a free-standing (001) film of 8 cation layers cut from antipolar orthorhombic (Pbca) HfO2, indexed on a 10.0 × 5.2 × 5.0 Å cell, bare by one-shot HSE06 on r2SCAN+rVV10 orbitals and geometries (remark: this method missed its lab check; the k-mesh can miss a band edge) => average bulk-referenced IP of the two surfaces 8.64 eV
a free-standing (101) film of 8 cation layers cut from polar orthorhombic (Pca21) ZrO2, polar axis c, with 3 × (O replaced by 2 F) on each face per 37 Å² cell by one-shot HSE06 on r2SCAN+rVV10 orbitals and geometries (remark: this method missed its lab check; it may have no barrier to the lower form; only metastable; the k-mesh can miss a band edge) => bulk-referenced IP on the positive side of the polarization 9.59 eV, bulk-referenced ionization potential of the negatively polarized surface 10.64 eV
a free-standing (100) film of 6 cation layers cut from antipolar orthorhombic (Pbca) Hf0.5Zr0.5O2, indexed on a 10.0 × 5.2 × 5.1 Å cell, Hf and Zr in alternate planes, with 2 × (O replaced by NH) on each face per 27 Å² cell by one-shot HSE06 on r2SCAN+rVV10 orbitals and geometries (remark: not checked against measurements; sensitive to the arrangement of H; the k-mesh can miss a band edge) => ionization energy averaged over both surfaces 6.26 eV, electron affinity E_vac − E_C (avg. of both sides) 1.55 eV, theoretical band gap (counting any surface states) 4.71 eV
a free-standing (001) film of 6 cation layers cut from anatase (I41/amd) TiO2, in-plane lattice relaxed, with areas as cut, bare by one-shot HSE06 on r2SCAN+rVV10 orbitals and geometries (remark: this method missed its lab check; the k-mesh can miss a band edge) => average bulk-referenced IP of the two surfaces 8.17 eV